First-principles data

We ran DFT (PBEsol) on a (11-20)-oriented surface of rhombohedral Ag3Au (No. 166) (4.3 Å thick) and found that its calculated electronic band gap is 0.00 eV.
We ran PBE+D3(BJ) on a (110)-oriented surface of tetragonal ordered InP0.5As0.5 (No. 122) (4.2 Å thick) and found that its calculated electronic band gap is 1.73 eV.
We ran HSEsol on trigonal BInNP (No. 156) and found that its calculated electronic band gap is 0.52 eV.
We ran DFT (PBEsol) on antifluorite Cl6K2Pt and found that its calculated electronic band gap is 1.70 eV.
When a 2D form of rhombohedral CrIP (No. 160) (4L) is calculated with rev-vdW-DF2, the calculated electronic band gap is 0.00 eV.
When a (110)-oriented surface of cubic AuGaLi (No. 216) (14.9 Å thick) is calculated with DFT (PBEsol), the calculated electronic band gap is 0.00 eV.
Experiment gives HgTe (F-43m) a band gap of 0.0 eV (300 K). When coloradoite (HgTe) is calculated with HSEsol, the calculated electronic band gap is 0.00 eV.
We ran PBE+D3(BJ) on a 2D form of monoclinic Nb5S8 (No. 12) (1L) and found that its calculated electronic band gap is 0.00 eV.
When a (010)-oriented surface of monoclinic AlGaIn2N4 (No. 8) (8.4 Å thick) is calculated with DFT (PBE), the calculated electronic band gap is 0.87 eV.
We ran rSCAN on triclinic PSb3Sn2Zn2 (No. 1) and found that its calculated electronic band gap is 0.23 eV.
We ran DFT (PBEsol) on a slab cut parallel to the (001) plane of O2Si (t ≈ 9 Å, outermost O atoms replaced with Se) and found that its calculated electronic band gap is 2.36 eV.
When monoclinic Al3B2Ga2N8Sc (No. 8) is calculated with rev-vdW-DF2, the calculated electronic band gap is 3.13 eV.
We ran r2SCAN meta-GGA on monoclinic Al3As2Ga2InP4 (No. 8) and found that its calculated electronic band gap is 1.80 eV.
We ran HSE06 hybrid DFT on a 2D form of monoclinic BiSbTe3 (No. 10) (2L) and found that its calculated electronic band gap is 0.72 eV.
When a slab cut parallel to the (10-10) plane of Al5GaN6 (t_film ≈ 9 Å, surface ∥ parent {11-20}_hex, Sc replacing the outermost Al) is calculated with rSCAN, the calculated electronic band gap is 2.38 eV.
We ran HSE06@PBE on monoclinic GeN4Si2 (No. 6) and found that its calculated electronic band gap is 4.97 eV.
We ran r2SCAN meta-GGA on the (110) surface of Cs2BrI (P4/mmm) (9.3 Å film) and found that its calculated electronic band gap is 4.28 eV.
When AlIn3Sb2As2 (Cmm2) is calculated with DFT (PBE), the calculated electronic band gap is 0.00 eV.
In experiments on bulk Al2O3 (θ, C2/m), the band gap is 7.4 eV. We ran PBE0@PBE on a (100)-oriented surface of θ-Al2O3 (No. 12) (5.8 Å thick) and found that its calculated electronic band gap is 6.72 eV.
When a (010)-oriented surface of monoclinic ordered Mg0.75Zn0.25O (No. 12) (7.5 Å thick) is calculated with DFT (PBE), the calculated electronic band gap is 1.29 eV.
When a slab cut parallel to the (010) plane of AuCuSn2 (~11 Å thick ({0001} of the parent hexagonal lattice), outermost Sn replaced by In) is calculated with DFT (PBE), the calculated electronic band gap is 0.00 eV.
In the lab, bulk HfO2 (phase not stated) shows a band gap of 5.5 eV. When a (100)-oriented surface of t-HfO2 (7.2 Å thick) is calculated with DFT (PBE), the calculated electronic band gap is 3.69 eV.
We ran DFT-LDA on ScAl5N6 (P31m) and found that its calculated electronic band gap is 3.84 eV.
When bulk InP (phase not stated) is measured, the band gap is 1.35 eV (direct, approximate). When a (110)-oriented surface of rock-salt InP (9.7 Å thick) is calculated with DFT (PBEsol), the calculated electronic band gap is 0.00 eV.